Q: What does r²SCAN give for Al substituting for Cu in PtCu3 in Pm-3m (1 in 24)?
A: The substitution energy is -1.96 eV.

Q: What does PBEsol give for a gallium-for-silicon substitution (site 2 of 2) in monoclinic Pt4ThLaSi4 in C2/m (1 in 12)?
A: The substitution energy is 0.39 eV.